DFT results

BaCaCu8As4 (space group C2/m); PBEsol; ΔH_f: -0.34 eV/atom